DFT results

rock-salt silver chloride, sheared by +1.12% between the [110] and [001] axes by PET-OMAD-S (machine-learned potential) → elastic strain energy 0.039 meV atom⁻¹, shear component of the stress tensor 0.055 GPa
bismuth triiodide, sheet by HSE06 → electron affinity χ 3.91 eV
cubic zirconium nitride, pressurized to 10 GPa by LDA → incompressibility 326 GPa; vs experiment: ZrN (Fm-3m) at ambient pressure: bulk modulus = 248 GPa
GeSi3 (P3m1), +1% biaxial strain in the (10-10) plane by SevenNet-0 (machine-learned potential) → wavenumber of the lowest-lying optical phonon at the Brillouin zone centre (negative if imaginary) 115.0 cm-1